zinc-blende magnesium oxide, (110) facet, 6.4 Å film by LDA → average nearest-neighbor distance ⟨d<sub>NN</sub>⟩ 1.893 Å, z<sub>max</sub> − z<sub>min</sub> of the slab's atomic positions 4.707 Å, shortest interatomic contact 1.859 Å
Ta2CSe [Imm2], (010) surface, 9.7 Å film by PBEsol → average nearest-neighbor distance ⟨d<sub>NN</sub>⟩ 2.292 Å, z<sub>max</sub> − z<sub>min</sub> of the slab's atomic positions 8.496 Å, shortest interatomic contact 2.099 Å
wurtzite indium antimonide [P6<sub>3</sub>mc], (11-20) facet, 9.1 Å film by LDA → average nearest-neighbor distance ⟨d<sub>NN</sub>⟩ 2.777 Å, z<sub>max</sub> − z<sub>min</sub> of the slab's atomic positions 7.362 Å, shortest interatomic contact 2.763 Å
MnCoFe<sub>5</sub>Ni [P4/mmm] by PBE (remark: doubtful) → average nearest-neighbor distance ⟨d<sub>NN</sub>⟩ 2.468 Å
Ir3Ni2 [C2/m], (100) surface, 3.8 Å film by PBEsol → average nearest-neighbor distance ⟨d<sub>NN</sub>⟩ 2.507 Å, z<sub>max</sub> − z<sub>min</sub> of the slab's atomic positions 2.713 Å, shortest interatomic contact 2.503 Å
La<sub>3</sub>YO<sub>6</sub> [P3m1], (11-20) facet, 5.8 Å film by PBEsol → average nearest-neighbor distance ⟨d<sub>NN</sub>⟩ 2.218 Å, z<sub>max</sub> − z<sub>min</sub> of the slab's atomic positions 4.296 Å, shortest interatomic contact 2.076 Å
InGaN<sub>2</sub>, film, in (010) orientation,, about 12 Å thick (on the ordered crystal's own axes), with Y for the outermost In by PBEsol → average nearest-neighbor distance ⟨d<sub>NN</sub>⟩ 2.002 Å, geometric thickness (center to center of the outermost atoms) 9.832 Å, distance from a substituted site to the nearest host atom in the film 2.143 Å
TiS<sub>2</sub> (titanium disulfide) [P-3m1], ultrathin sheet, 5 layers by PBE+D3(BJ) → average nearest-neighbor distance ⟨d<sub>NN</sub>⟩ 2.412 Å, geometric thickness (center to center of the outermost atoms) 25.15 Å, mean spacing of neighbouring layers 5.569 Å
ScHgGaO<sub>4</sub> [R3m], (11-20) facet, 8.3 Å film by PBEsol → average nearest-neighbor distance ⟨d<sub>NN</sub>⟩ 1.978 Å, z<sub>max</sub> − z<sub>min</sub> of the slab's atomic positions 7.909 Å, shortest interatomic contact 1.832 Å
MnCoPtNi [Pmm2], (110) facet, 4.3 Å film by PBEsol → average nearest-neighbor distance ⟨d<sub>NN</sub>⟩ 2.428 Å, z<sub>max</sub> − z<sub>min</sub> of the slab's atomic positions 2.295 Å, shortest interatomic contact 2.354 Å
hafnon (hafnium silicate), (110) facet, 7.0 Å film by PBEsol → average nearest-neighbor distance ⟨d<sub>NN</sub>⟩ 1.722 Å, z<sub>max</sub> − z<sub>min</sub> of the slab's atomic positions 6.521 Å, shortest interatomic contact 1.631 Å
AgAl [R-3m], (10-11) facet, 10.2 Å film by PBE → average nearest-neighbor distance ⟨d<sub>NN</sub>⟩ 2.710 Å, z<sub>max</sub> − z<sub>min</sub> of the slab's atomic positions 9.316 Å, shortest interatomic contact 2.673 Å
YSc<sub>3</sub>InN<sub>5</sub> [Imm2], (010) facet, 9.2 Å film by PBEsol → average nearest-neighbor distance ⟨d<sub>NN</sub>⟩ 2.218 Å, z<sub>max</sub> − z<sub>min</sub> of the slab's atomic positions 7.061 Å, shortest interatomic contact 2.146 Å
GaAlAs<sub>2</sub> [C2], (100) facet, 20.3 Å film by PBE → average nearest-neighbor distance ⟨d<sub>NN</sub>⟩ 2.478 Å, z<sub>max</sub> − z<sub>min</sub> of the slab's atomic positions 18.81 Å, shortest interatomic contact 2.447 Å
Sn<sub>2</sub>SeTe [R-3m], (11-20) facet, 8.8 Å film by PBE → average nearest-neighbor distance ⟨d<sub>NN</sub>⟩ 2.854 Å, z<sub>max</sub> − z<sub>min</sub> of the slab's atomic positions 6.856 Å, shortest interatomic contact 2.800 Å
BAs (boron arsenide) [Fmm2], ultrathin sheet, 1 layer by rVV10 → average nearest-neighbor distance ⟨d<sub>NN</sub>⟩ 1.969 Å, geometric thickness (center to center of the outermost atoms) 0.000 Å, lattice parameter along the a axis 3.410 Å
SrCaSi [Pnma], (010) facet, 4.9 Å film by PBEsol → average nearest-neighbor distance ⟨d<sub>NN</sub>⟩ 2.929 Å, z<sub>max</sub> − z<sub>min</sub> of the slab's atomic positions 2.998 Å, shortest interatomic contact 2.878 Å
InAs, (110) film, about 9 Å thick, with P for the outermost As by PBEsol → average nearest-neighbor distance ⟨d<sub>NN</sub>⟩ 2.563 Å, geometric thickness (center to center of the outermost atoms) 6.738 Å, distance from a substituted site to the nearest host atom in the film 2.547 Å
CoFe [Cmmm], (100) facet, 5.6 Å film by PBE → average nearest-neighbor distance ⟨d<sub>NN</sub>⟩ 2.369 Å, z<sub>max</sub> − z<sub>min</sub> of the slab's atomic positions 4.200 Å, shortest interatomic contact 2.358 Å
PtNi<sub>4</sub> [C2/m], (100) facet, 10.8 Å film by PBEsol → average nearest-neighbor distance ⟨d<sub>NN</sub>⟩ 2.421 Å, z<sub>max</sub> − z<sub>min</sub> of the slab's atomic positions 9.612 Å, shortest interatomic contact 2.356 Å
YTe<sub>3</sub> (yttrium tritelluride) [Cmcm], ultrathin sheet, 2 layers by PBE+D3(BJ) → average nearest-neighbor distance ⟨d<sub>NN</sub>⟩ 3.094 Å, geometric thickness (center to center of the outermost atoms) 21.63 Å, mean spacing of neighbouring layers 12.59 Å
In<sub>5</sub>N<sub>2</sub>P<sub>3</sub> [Imm2], (100) facet, 7.8 Å film by PBEsol → average nearest-neighbor distance ⟨d<sub>NN</sub>⟩ 2.275 Å, z<sub>max</sub> − z<sub>min</sub> of the slab's atomic positions 6.871 Å, shortest interatomic contact 2.079 Å
MnFeTe<sub>2</sub> [P-3m1], (11-20) facet, 6.2 Å film by PBE → average nearest-neighbor distance ⟨d<sub>NN</sub>⟩ 2.578 Å, z<sub>max</sub> − z<sub>min</sub> of the slab's atomic positions 4.371 Å, shortest interatomic contact 2.488 Å
Gd<sub>2</sub>O<sub>2</sub>Se (gadolinium oxyselenide) [P-3m1], (10-11) facet, 9.0 Å film by PBEsol → average nearest-neighbor distance ⟨d<sub>NN</sub>⟩ 2.317 Å, z<sub>max</sub> − z<sub>min</sub> of the slab's atomic positions 7.709 Å, shortest interatomic contact 2.095 Å
rock-salt LiCl [Fm-3m], (110) surface, 7.2 Å film by r²SCAN (remark: doubtful) → average nearest-neighbor distance ⟨d<sub>NN</sub>⟩ 2.369 Å, shortest interatomic contact 2.342 Å
TlAs, film, in (110) orientation,, about 9 Å thick, with Bi for the outermost As by PBE → average nearest-neighbor distance ⟨d<sub>NN</sub>⟩ 2.764 Å, geometric thickness (center to center of the outermost atoms) 8.060 Å, distance from a substituted site to the nearest host atom in the film 2.948 Å
Co<sub>2</sub>Ag [I4/mmm], (110) facet, 7.5 Å film by PBEsol → average nearest-neighbor distance ⟨d<sub>NN</sub>⟩ 2.392 Å, z<sub>max</sub> − z<sub>min</sub> of the slab's atomic positions 5.992 Å, shortest interatomic contact 2.246 Å
AlBN<sub>2</sub> [R3m], (11-20) facet, 11.4 Å film by PBEsol → average nearest-neighbor distance ⟨d<sub>NN</sub>⟩ 1.558 Å, z<sub>max</sub> − z<sub>min</sub> of the slab's atomic positions 11.00 Å, shortest interatomic contact 1.446 Å
Mn<sub>2</sub>PdNi [P4/mmm], (110) facet, 8.1 Å film by PBEsol → average nearest-neighbor distance ⟨d<sub>NN</sub>⟩ 2.479 Å, z<sub>max</sub> − z<sub>min</sub> of the slab's atomic positions 6.182 Å, shortest interatomic contact 2.360 Å
YScN<sub>2</sub> [P4/mmm], (110) facet, 7.1 Å film by PBE → average nearest-neighbor distance ⟨d<sub>NN</sub>⟩ 2.273 Å, z<sub>max</sub> − z<sub>min</sub> of the slab's atomic positions 4.783 Å, shortest interatomic contact 2.182 Å
TaNbO5 [Pmn21], (100) surface, 9.6 Å film by PBEsol → average nearest-neighbor distance ⟨d<sub>NN</sub>⟩ 1.873 Å, z<sub>max</sub> − z<sub>min</sub> of the slab's atomic positions 8.606 Å, shortest interatomic contact 1.787 Å
RuIrCo [Imm2], (100) facet, 6.7 Å film by PBE → average nearest-neighbor distance ⟨d<sub>NN</sub>⟩ 2.531 Å, z<sub>max</sub> − z<sub>min</sub> of the slab's atomic positions 5.115 Å, shortest interatomic contact 2.507 Å